1. V6AuAs [Pm-3]: r²SCAN states at the Fermi level 0.52 per eV per atom
2. orthorhombic Mg2Ag3In [Cmmm]: r²SCAN states at the Fermi level 0.23 per eV per atom
3. rhombohedral MgAu12Al6 [R-3]: r²SCAN states at the Fermi level 0.28 per eV per atom
4. cubic Ga3Sn [Fm-3m]: r²SCAN states at the Fermi level 0.45 per eV per atom
5. orthorhombic CaMg6Ga [Amm2]: r²SCAN states at the Fermi level 0.41 per eV per atom
6. filled skutterudite NaFe4Sb12: r²SCAN states at the Fermi level 0.35 per eV per atom
7. trigonal Ba2MgSn6 [P-3m1]: r²SCAN states at the Fermi level 0.40 per eV per atom
8. orthorhombic RhPt6Ga [Fmmm]: r²SCAN states at the Fermi level 1.13 per eV per atom
9. Rh3PdSi2 [Pmc21]: r²SCAN states at the Fermi level 0.57 per eV per atom
10. MgPdSi2 [P21/m]: r²SCAN states at the Fermi level 0.23 per eV per atom
11. MgAg4 [C2/m]: r²SCAN states at the Fermi level 0.27 per eV per atom
12. CoRh9Ir2 [P4/mmm]: r²SCAN states at the Fermi level 0.99 per eV per atom
13. trigonal Sc2Ni3PtGa2 [P3m1]: r²SCAN states at the Fermi level 0.68 per eV per atom
14. orthorhombic La2CuAl3 [Fmmm]: r²SCAN states at the Fermi level 0.82 per eV per atom
15. orthorhombic Ba3Mg3Sn8 [Immm]: r²SCAN states at the Fermi level 0.36 per eV per atom
16. tetragonal UAsP [P4/nmm]: r²SCAN states at the Fermi level 0.38 per eV per atom
17. rhombohedral Co3NiSb12 [R-3]: r²SCAN states at the Fermi level 0.29 per eV per atom
18. tetragonal ScMnPd2 [P4/mmm]: r²SCAN states at the Fermi level 0.50 per eV per atom
19. tetragonal Sr2RhPt3Ge4 [P-4m2]: r²SCAN states at the Fermi level 0.45 per eV per atom
20. tetragonal Ba2Ta5O9 [P4/mmm]: r²SCAN states at the Fermi level 0.13 per eV per atom
21. hexagonal ZrTe2 [P63mc]: r2SCAN+rVV10 states at the Fermi level 0.21 per eV per atom
22. rhombohedral Y3ScZn8 [R3m]: r²SCAN states at the Fermi level 0.58 per eV per atom
23. monoclinic Sc3Pd7Si4 [C2/m]: r²SCAN states at the Fermi level 0.47 per eV per atom
24. monoclinic Ba4PdAg2 [C2/m]: r²SCAN states at the Fermi level 0.60 per eV per atom